Computed values

At the MACE-MPA-0 (machine-learned potential) level, Hf4ZrC4P in R3m shows a lowest zone-center optical phonon frequency (negative if imaginary) of 70.78 cm⁻¹.
According to PET-OMAD-S (machine-learned potential), ordered Hg0.75Zn0.25Te in P-4m2, tetragonal (+2.4% (001) biaxial strain, out-of-plane dimension fixed) has a lowest zone-center optical phonon frequency (negative if imaginary) of 19.61 cm⁻¹.
According to MACE-MPA-0+D3(BJ) (machine-learned potential), MgTiO3 (magnesium titanate) in C2/m, monoclinic (ε_biax = +1.5% in the (001) plane) has a lowest zone-center optical phonon frequency (negative if imaginary) of 101.0 cm⁻¹.
According to r2SCAN meta-GGA, AsIO2Th2 in P4mm, tetragonal has a lowest zone-center optical phonon frequency (negative if imaginary) of 59.66 cm⁻¹.